Computed values

At the HSE12s level, Rb2PdF5 (No. 123) shows a mean density of states in a window of roughly ±0.2 eV centred on EF of 0.055 states/eV per atom.

According to HSE06, ordered Hf0.25Zr0.75S0.25Te1.75 (No. 156) has a calculated band-gap energy of 0.00 eV.

According to BEEF-vdW, MgZn2Se3 (No. 156) has a wavenumber of the lowest-lying optical phonon at the Brillouin zone centre (negative if imaginary) of 49.62 cm^-1.

According to MEAM (force field), CoNi5 (No. 123) has a B0 of 195 GPa.

At the PBEsol+SOC level, Ti3WO8 (Immm) shows a total magnetic moment per atom of 0.09 μB/atom.

At the PBEsol+D3(BJ) level, MgSe (R3m) (+3% uniaxial strain along [1-100]) shows a ΔE vs. the undeformed cell of 2.888 meV per atom and a σ (uniaxial, tension positive) of 1.208 GPa.

At the PET-OMat-S (machine-learned potential) level, ordered Rb0.5Li0.5Cl (No. 129) (remark: doubtful: the cell is unstable against strain in DFT) shows an elastic modulus C11 of 22.54 GPa, an elastic modulus C12 of 30.62 GPa, an elastic modulus C13 of 5.41 GPa, an elastic modulus C33 of 33.77 GPa and an elastic modulus C44 of 5.67 GPa.

According to HSE06, Cu3Si (P4/mmm) has a formation energy from the elements of -0.03 eV per atom. In the lab, Cu3Si (phase not stated) shows a formation enthalpy of -13.6 kJ/mol.

According to HSE06, ZrTa2C3 (No. 71) (remark: without LO-TO splitting) has a maximum zone-center phonon frequency (no LO-TO splitting) of 654 cm^-1.

At the PBEsol level, YPdAs (No. 187) shows a calculated band-gap energy of 0.00 eV.

According to rMS-RPBEl, CaS2 (I4/mcm) has a hole effective mass (harmonic mean over directions) of 0.505 m₀.

According to GW (G₀W₀@r2SCAN), Sn2Te5 (No. 12) has a calculated band-gap energy of 0.76 eV.

At the PBEsol level, Zr4RhCu (Cmmm) shows a B0 of 135 GPa.

According to optB86b-vdW, Cd4SnTe5 (No. 139) (constrained to the Ca4SnTe5 lattice) has a mean density of states in a window of roughly ±0.2 eV centred on EF of 0.400 states/eV per atom.

According to PBEsol, Mg2Cd4Se5Te (No. 156) has an average volume per atom of 28.5 Å^3/atom.

At the r2SCAN level, ordered HfS0.5Se1.5 (No. 6) shows a hole effective mass (harmonic mean over directions) of 0.291 m₀.